Task: estimate the r2SCAN meta-GGA result for a random mixed crystal of Ca0.5Tm0.5Ni2Ge2 (I4/mmm, #139).
Answer: formation energy -0.62 eV/atom

Task: estimate the r2SCAN meta-GGA result for a random mixed crystal of CaSn0.875Zr0.125O3 (Pnma, #62).
Answer: formation energy -2.64 eV/atom

Task: estimate the r2SCAN meta-GGA result for lisiguangite (BiCuPtS3).
Answer: formation energy -0.47 eV/atom

Task: estimate the r2SCAN meta-GGA result for a random alloy of Ba2Y0.75Tm0.25RuO6 (Fm-3m).
Answer: formation energy -2.76 eV/atom

Task: estimate the r2SCAN+rVV10 result for a random alloy of Ba2.25Sr0.75GeO (Pnma).
Answer: formation energy -1.57 eV/atom

Task: estimate the r2SCAN meta-GGA result for a random mixed crystal of Zr0.75Lu0.25Ge2 (Cmcm, #63).
Answer: formation energy -0.62 eV/atom

Q: What does r2SCAN+rVV10 give for the Ba-Ca-Zn compound BaCaZn (P4/nmm, #129)?
A: The formation energy is -0.13 eV/atom.

Task: estimate the r2SCAN meta-GGA result for a random alloy of Ni0.254Ir0.746 (Fm-3m).
Answer: formation energy 0.03 eV/atom

Q: What does r2SCAN+rVV10 give for a random mixed crystal of Pt0.25Ni0.75Te2 (P-3m1, #164)?
A: The formation energy is -0.28 eV/atom.

Q: What does r2SCAN meta-GGA give for a random mixed crystal of Pt0.75Sc2.25In (Pm-3m, #221) (remark: The cell didn't keep the structure that is given, since its atoms moved up to 2.8 Å from their sites and it was strained by 13%, so its values are those of a distorted form)?
A: The formation energy is -0.68 eV/atom.

Q: What does r2SCAN meta-GGA give for the copper niobium oxide CuNbO3 (C2/m, #12)?
A: The formation energy is -2.14 eV/atom.

Task: estimate the r2SCAN meta-GGA result for the nickel scandium oxide Ni2Sc2O7 (Fd-3m, #227).
Answer: formation energy -2.27 eV/atom

Q: What does r2SCAN+rVV10 give for the zirconium titanium telluride Zr3TiTe20 (Amm2, #38)?
A: The formation energy is -0.53 eV/atom.

Q: What does r2SCAN+U+rVV10 give for Cr3SeBr7 (P3m1, #156)?
A: The formation energy is -0.94 eV/atom.

Task: estimate the r2SCAN meta-GGA result for a random mixed crystal of Zr5Ag0.714Al0.286Sb3 (P6_3/mcm, #193).
Answer: formation energy -0.74 eV/atom

Task: estimate the r2SCAN meta-GGA result for a random mixed crystal of Ca4Ir0.5Pd0.5O6 (R-3c, #167).
Answer: formation energy -2.57 eV/atom

Task: estimate the r2SCAN+rVV10 result for a random mixed crystal of Mg0.111Zn0.889Te (F-43m, #216).
Answer: formation energy -0.58 eV/atom

Task: estimate the r2SCAN+rVV10 result for the indium aluminum arsenide In2AlAs3 (I-4m2, #119).
Answer: formation energy -0.43 eV/atom

Q: What does r2SCAN+rVV10 give for the zinc manganese telluride ZnMn2Te4 (Fd-3m, #227)?
A: The formation energy is -0.45 eV/atom.

Q: What does r2SCAN meta-GGA give for a random mixed crystal of Nb0.5Hf0.5B2 (P6/mmm, #191)?
A: The formation energy is -0.91 eV/atom.

Task: estimate the r2SCAN+rVV10 result for BaBi2F12 (P1).
Answer: formation energy -2.50 eV/atom

When GeF2 (P212121) is measured, the formation enthalpy is -157.3 kcal/mol (single crystal, 298 K, fluorine bomb calorimetry).
Q: What does r2SCAN+rVV10 give for GeF2 (Pnma, #62)?
A: The formation energy is -2.19 eV/atom.

Q: What does r2SCAN meta-GGA give for Zr3C2O (C2/m, #12)?
A: The formation energy is -1.69 eV/atom.

Task: estimate the r2SCAN meta-GGA result for a random mixed crystal of Lu0.375Sc0.625VO4 (I4_1/amd, #141).
Answer: formation energy -3.17 eV/atom